crystal & space group & theory & result \\
\hline
ZrW$_4$Se$_{10}$ & P$\bar{3}$m1 & rVV10 & average DOS within approximately ±0.4 eV of the Fermi level 0.489 states/eV per atom \\
CaRuNi$_3$O$_8$ & R$\bar{3}$m & DFT (r2SCAN) & average DOS within approximately ±0.4 eV of the Fermi level 0.314 states/eV per atom; spin polarization near E$_F$ 27.02 %; maximum atom-resolved spin moment 1.911 Bohr magnetons \\